First-principles data

[PBEsol+D3(BJ)] InPS4 (space group I-4), at p = 3 GPa: mean electron effective mass = 0.35 m_e